Relaxed structures from a DFT study of the gas-phase protolysis Pt(CH2CHCH2)2 + CH3CH2OH → Pt(CH2CHCH2)(CH3CH2O) + CH3CHCH2

They can include metastable forms and fragments. Learned potentials proposed many of the starting structures.

A free molecule (5 C, 10 H, 1 O and 1 Pt atoms, singlet), relaxed in ωB97X-D3(BJ):
17
pbc="F F F"
Pt 0.653 0.594 -0.279
C 1.034 -0.329 -2.098
H 0.863 0.271 -2.998
H 0.528 -1.302 -2.092
C 2.253 -0.148 -1.382
H 2.992 0.6 -1.685
C 2.252 -0.711 -0.072
H 3.042 -0.412 0.626
H 1.846 -1.715 0.098
C -2.087 -0.37 1.168
H -2.177 -0.64 0.104
H -1.26 -0.957 1.601
H -3.021 -0.657 1.68
C -1.826 1.121 1.324
H -2.679 1.694 0.911
H -1.764 1.379 2.398
O -0.65 1.583 0.698

The products' complex (8 C, 16 H, 1 O and 1 Pt atoms, singlet), relaxed in ωB97X-D3(BJ):
26
pbc="F F F"
Pt 0.666 0.263 -0.402
C 0.171 2.39 -0.357
H -0.777 2.457 -0.898
H 1.027 2.936 -0.764
C 0.186 1.944 0.958
H 1.093 2.123 1.548
C -1.048 1.597 1.748
H -1.882 1.358 1.075
H -1.323 2.45 2.393
C 2.778 0.361 -0.142
H 3.215 0.977 0.651
H 3.185 0.544 -1.144
C 2.296 -0.932 0.2
H 2.279 -1.255 1.247
C 1.533 -1.634 -0.786
H 1.012 -2.551 -0.499
H 1.857 -1.596 -1.834
C -2.08 -1.953 -0.05
H -2.535 -2.928 -0.295
H -2.775 -1.399 0.602
H -1.157 -2.136 0.525
C -1.777 -1.143 -1.308
H -1.121 -1.736 -1.979
H -2.722 -0.983 -1.866
O -1.233 0.116 -1.02
H -0.866 0.729 2.4
